| formula | space group | functional | result |
|---|---|---|---|
| Cd4TeSe3 | R3m | r2SCAN with spin–orbit coupling | valence-band spin splitting 0.00 meV; energy separation of the spin-split conduction bands 0.00 meV; spin-splitting coefficient αCB 0.13 eV Å |
| iron ruthenium silicide FeRuSi2 | Pmma | DFT (r2SCAN) | real part of the relative permittivity at 633 nm 9.8; ε2 at 633 nm 14 |
| YWB4 | Pbam | DFT (r2SCAN) | elastic modulus c11 507 GPa; elastic modulus c12 88.3 GPa; elastic modulus c13 102 GPa; elastic modulus c22 503 GPa; elastic modulus c23 111 GPa; elastic modulus c33 448 GPa |
| potassium lithium selenide K3LiSe2 | Ibam | r2SCAN+rVV10 shifted to the HSE06 gap | index of refraction along a at a wavelength of 589 nm 2.04; real part of the refractive index for E ∥ b at 589 nm 2.00; refractive index for 589 nm light polarised parallel to the c-axis 1.99 |